Computed values

Formula  Symmetry  System  Method  Remark  Result  expt.
potassium copper rhodium oxide (KCu2Rh6O12)  C2/m  -  DFT-r2SCAN  -  volumetric mass density 5.96 g/cm3; E_hull (compound itself excluded from the hull) 101 meV/atom; cohesive energy 4.48 eV atom⁻¹; electronic density of states at the Fermi level N(E_F) 0.33 per eV per atom  -
two-layer pseudowollastonite (CaSiO3)  C2/c  -  DFT-HSE06  -  calculated electronic band gap 6.54 eV  -
GeS2  P-4c2  -  r2SCAN+D4  -  volumetric mass density 3.09 g/cm3; E_hull (compound itself excluded from the hull) 51 meV/atom  GeS2 (orthorhombic, Fdd2): density 3.01 g/cm³ (298 K)
potassium bismuth telluride (KBiTe2)  R-3m  -  HSE06 with spin-orbit coupling  -  HSE06 direct–fundamental gap difference including SOC 0.09 eV; spin–orbit lowering of the HSE06 gap E_g 0.80 eV  -
Rh5Zn2In5 intermetallic  Pmn21  -  r2SCAN+rVV10  -  ΔE_f -0.40 eV atom⁻¹  -
calcium cadmium oxide (Ca5Cd3O8)  R-3m  -  r2SCAN+rVV10  -  volume per atom 13.3 Å³ per atom  -
Nd2Hf2O7  Fd-3m  -  DFT-r2SCAN  -  volumetric mass density 8.30 g/cm3; E_hull (compound itself excluded from the hull) -67 meV/atom  density 8.38 g/cm³
CaPb2S3  C2/m  -  r2SCAN+rVV10  -  volumetric mass density 6.05 g/cm3; E_hull (compound itself excluded from the hull) 16 meV/atom; cohesive energy 4.20 eV atom⁻¹  -
TaWAu intermetallic  P4/mmm  -  DFT-r2SCAN  -  calculated electronic band gap 0.00 eV  -
Ni2K2Si2O7  P-31m  -  r2SCAN+U  -  B_0 139 GPa  -
AlMgYGeO6  C2  -  DFT-r2SCAN  -  volumetric mass density 4.44 g/cm3; E_hull (compound itself excluded from the hull) 42 meV/atom; cohesive energy 6.01 eV atom⁻¹  -
magnesium hafnium nitride (MgHf2N3)  C2/m  -  DFT-r2SCAN  -  B_0 232 GPa  -
BaRuO4  P21/c  -  DFT-r2SCAN  -  volume per atom 17.2 Å³ per atom  -
TaMg2La2Sr2SbO12  P1  (1 -1 0) slab  DFT-r2SCAN  may be polar  E_surf 1.48 J/m^2  -
TiFe5Si2  R-3m  -  DFT-r2SCAN  -  volumetric mass density 7.25 g/cm3; cohesive energy 4.98 eV atom⁻¹; electronic density of states at the Fermi level N(E_F) 0.223 per eV per atom  -
cesium aluminum titanium fluoride (CsAl2Ti2F15)  R-3c  -  DFT-HSE06  -  calculated minimum direct energy gap 7.21 eV  -
HfMoCo2Si2  Pmc21  (102) surface  DFT-r2SCAN  on the HfSi side of (102), next to Co, Hf and Si, at a higher saddle than the lowest, with the bond at 1.87 Å  r2SCAN TS energy for N2 dissociation relative to the gas-phase molecule and clean surface 0.12 eV  -
hafnium zirconium iron silicide (HfZrFe4Si2)  P4/mmm  (1 0 3) slab, non-spin-polarized  DFT-PBEsol  -  E_surf 2.82 J/m^2  -
Zn2TiGeO6  R3  -  DFT-r2SCAN  -  volumetric mass density 5.72 g/cm3; E_hull (compound itself excluded from the hull) 45 meV/atom; cohesive energy 5.04 eV atom⁻¹  -
ScZrPd2 intermetallic  Fm-3m  -  DFT-r2SCAN  -  B_0 133 GPa  -
GaTa4SiB4  P2/c  (0 1 0) slab, slab: large  RPBE  -  *CO adsorption energy ΔE from RPBE -0.42 eV  -
lanthanum nickel aluminum sulfide (La3NiAlS7)  P63  -  DFT-r2SCAN  -  largest site-resolved magnetic moment 1.39 Bohr magnetons; saturation magnetization 0.00 T; energy advantage of parallel spin alignment over the best alternative arrangement -31 meV per magnetic atom  -
Cs2Au intermetallic  P63/mmc  (11-28) slab  r2SCAN+rVV10  -  E_surf 0.10 J/m^2  -
lithium zinc aluminum sulfide (LiZn2AlS4)  Pc  -  DFT-r2SCAN  -  G 29 GPa; Young modulus 76 GPa  -